DFT results

| Compound | Symmetry | Case | Theory | Remark | Result |
|---|---|---|---|---|---|
| PdGeBi | C2/m, no. 12 | - | PBEsol | - | volume 21.8 Å³/atom |
| TaPd2 (001) | I4/mmm, no. 139 | d_slab = 4.2 Å | r2SCAN | - | density of states within about 0.2 eV of the Fermi level 1.167 states/eV per atom |
| Ti6V2CN3 | Cm, no. 8 | P-for-N substitution (site 2 of 3), 11.1% P doping | r2SCAN | - | lattice constant a 9.783 Å; lattice constant b 4.086 Å; lattice constant c 8.493 Å; mean distance from the doped site to its 6 nearest neighbours 2.246 Å; change in volume per atom 3.472 % |
| TlCdZrF7 | Cmcm, no. 63 | In-for-Cd substitution, 1 out of 4 | LDA | - | net spin moment of the cell 0.935 μB; largest spin moment on one atom 0.762 μB |
| Ta3MoS6Se2 | Imm2 | N substituting for S (site 2 of 3), 1 in 12 | r²SCAN+D3(BJ) | - | density of states within about 0.4 eV of the Fermi level 0.410 states/eV per atom |
| Na2Li2CaBi2 (11-20) | R-3m, no. 166 | d_slab = 4.9 Å | HSE06 | - | surface energy 0.46 J/m2 |
| ordered TaAs0.4P0.6 | P-6m2, no. 187 | neutral P-on-As antisite, 30 atoms/cell | r²SCAN+SOC | - | density of states within about 0.4 eV of the Fermi level 0.153 states/eV per atom |
| Hf4RhAu | P4/mmm | neutral Hf vacancy (12-fold site), 24-atom cell, from the pure elements | HSE06 | doubtful: it includes the strain energy of another functional's geometry | formation energy 3.79 eV |
| Au4In3SnSb4 | Cm, no. 8 | neutral Sn-on-Sb antisite (site 2 of 4), 36 atoms/cell | BEEF-vdW | - | density of states within about 0.4 eV of the Fermi level 0.399 states/eV per atom |
| Ti2ZnAl3 | P63/mmc, no. 194 | - | PBEsol | - | elastic constant C33 240.0 GPa; elastic constant C44 83.10 GPa; Poisson's ratio (Hill average) 0.197; longitudinal speed of sound in a polycrystal 7.413 km/s; transverse speed of sound in a polycrystal 4.556 km/s; elastic Debye temperature 603.1 K |
| Pb3ZnSTe3 | Amm2 | (110) surface, 10.3 Å film | HSE06 | - | calculated smallest direct gap 1.624 eV |
| NaTiAlTaO6 | R3, no. 146 | - | r2SCAN | doubtful | mean electron effective mass 2.31 m_e |
| Sr2Ga3 | Fdd2, no. 43 | - | HSE06 | - | density of states within about 0.2 eV of the Fermi level 0.455 states/eV per atom |
| Cr6InSi | Pm-3, no. 200 | neutral Si-on-In antisite, 32-atom cell, μ_i = μ_i(pure element) | SCAN | doubtful: it includes the strain energy of another functional's geometry | formation energy -2.19 eV |
| HfI4 | P2/c, no. 13 | - | LDA | - | calculated widest gap near the Fermi level 2.118 eV; calculated gap between filled and empty levels 2.118 eV |
| Ti3Ta2NbRu6 | P-3m1, no. 164 | - | PBEsol | - | density of states within about 0.4 eV of the Fermi level 1.093 states/eV per atom |